With HSE06, we obtain for a Cl-on-O substitution (Cl_O) in anti-K2NiF4-type Ca4Bi2O (substitution level 1/5) (remark: doubtful: it includes the strain energy of another functional's geometry) a substitution energy of 3.48 eV.

With PBEsol, we obtain for a vanadium-on-Ge substitution in α-quartz germanium oxide (substitution level 1/9) a substitution energy of -1.42 eV.

With HSE06, we obtain for Sn substituting for Ti (site 3 of 4) in HfTi4C2N3 [R3m] (1 in 16) a substitution energy of 6.66 eV.

Calculations on a substitutional Pb dopant (Pb_Sn) in alpha-tin (substitution level 1/32) with PET-MAD-S 1.6 (machine-learned potential) yield a substitution energy of 0.27 eV.

With r²SCAN, we obtain for Ag substituting for Pd in Pd2B [Pnnm] (1 in 16) a substitution energy of 1.28 eV.

With r²SCAN, we obtain for a Nb-on-Hf substitution (Nb_Hf) in Ba2LaHfO6 [C2/m] (substitution level 1/4) (remark: doubtful) a substitution energy of -0.83 eV.

With PBEsol, we obtain for Ga substituting for Cd in MgCdZn2O4 [I-4] (1 in 5) (remark: doubtful) a substitution energy of -1.63 eV.

With rev-vdW-DF2, we obtain for an Ir-on-Rh substitution (Ir_Rh) in RhTe6I3 [R-3c] (substitution level 1/4) a substitution energy of 0.36 eV.

Calculations on an Au-on-Ni substitution (Au_Ni) in La4Pt3Ni [Pmm2] (substitution level 1/4) with WC (remark: doubtful: it includes the strain energy of another functional's geometry) yield a substitution energy of -1.19 eV.

With r²SCAN+SOC, we obtain for a Ta-on-Ti substitution (Ta_Ti) in Mg2TiIr5B2 [P4/mbm] (substitution level 1/4) (remark: doubtful: it includes the strain energy of another functional's geometry) a substitution energy of 0.58 eV.

Calculations on an In-on-Sn substitution (In_Sn) in SnGeS2Se2 [P21/m] (substitution level 1/4) with r²SCAN+rVV10 yield a substitution energy of 0.23 eV.

Calculations on a S-on-As substitution (S_As) in BaCuAs [I41md] (substitution level 1/10) with PBEsol yield a substitution energy of -0.64 eV.

With r²SCAN+rVV10, we obtain for Cr substituting for V in VP2O7 [P21] (1 in 4) (remark: doubtful: it includes the strain energy of another functional's geometry) a substitution energy of 1.48 eV.

Calculations on a Ge-on-P substitution (Ge_P) in RbZnP [P-6m2] (substitution level 1/12) with PBEsol (remark: doubtful) yield a substitution energy of 1.58 eV.

With PET-OMat-S (machine-learned potential), we obtain for Ga substituting for In (site 5 of 6) in In6PAs2Sb3 [P1] (1 in 12) a substitution energy of -0.17 eV.

With LDA, we obtain for a Ta-on-vanadium substitution (Ta_V) (site 2 of 3) in Ba5V5O14 [P-3m1] (substitution level 1/5) (remark: doubtful: it includes the strain energy of another functional's geometry) a substitution energy of -0.02 eV.

Calculations on Au substituting for Ni in Y3NiAl3 [P-1] (1 in 4) with vdW-DF-cx (remark: doubtful: it includes the strain energy of another functional's geometry) yield a substitution energy of -0.52 eV.

With PBEsol, we obtain for a Ni-on-Pd substitution (Ni_Pd) (4-fold site) in La2Pd3CuAl4 [P-4m2] (substitution level 1/12) a substitution energy of 0.84 eV.

Calculations on Cu substituting for Ag (next to 10 Ag) in ScAg5 [P4/mmm] (1 in 20) with MACE-MPA-0 (machine-learned potential) yield a substitution energy of 0.36 eV.

Calculations on a Li-on-Pd substitution (Li_Pd) in Y2Pd2In [P4/mbm] (substitution level 1/12) with PBEsol yield a substitution energy of 1.61 eV.

With PBEsol, we obtain for Hf substituting for Nb in D022 NbPd3 [I4/mmm] (1 in 9) a substitution energy of -1.50 eV.

Calculations on an In-on-Ga substitution (In_Ga) in ZnGa2SiAs4 [I-42m] (substitution level 1/10) with PBEsol yield a substitution energy of 0.39 eV.

With r²SCAN+SOC, we obtain for a Sn-on-Cu substitution (Sn_Cu) (site 3 of 3) in eta2-AlCu [C2/m] (substitution level 1/15) (remark: doubtful: it includes the strain energy of another functional's geometry) a substitution energy of 2.81 eV.

With r²SCAN, we obtain for a Sb-on-Se substitution (Sb_Se) (next to 1 Sn and 2 V) in VSnS2Se2 [Cm] (substitution level 1/12) (remark: doubtful: it includes the strain energy of another functional's geometry) a substitution energy of 0.18 eV.